Y$_4$CoCuPd in #10 by SevenNet-l3i5 (machine-learned potential) => volume per atom 23.4 A^3/atom